* Sr₂IrGa [#160]: r²SCAN+rVV10 average volume per atom 32.4 Å3/atom